Simulation summary

Compound, Space group, System, Functional, Remark, Result
gas-phase reaction Zr(NMe2)3(NEt2) → ZrH(NMe2)3 + EtN=CHMe, -, -, ωB97M(2)//PBE0-D3(BJ), not checked against measurements, "reaction enthalpy change, ΔH_rxn (298 K) 172.4 kJ mol⁻¹"
HF on clean Ni(111), -, "undissociated, 1.20 molecules/nm²", rev-vdW-DF2, the same calculation in r2SCAN+rVV10 missed its lab check, binding energy to the surface (negative if bound) -0.16 eV
Pt3Sb2, Ibam, "r2SCAN structure, axes c < a < b", r²SCAN with spin–orbit coupling, -, average Fermi velocity 6.59 ×10⁵ m/s
initially bare InP(110) surface at HCl coverage of 0.7 nm⁻², -, in-plane supercell area: 1.47 nm2, r²SCAN+rVV10, -, "N_broken (back bonds, per cell) 0.0"